monoclinic Mg₂Ge₂Sb₃As (C2) by PET-OMat-S+D3(BJ) (machine-learned potential) → transverse speed of sound in a polycrystal 2.051 km/s, elastic Debye temperature 221.6 K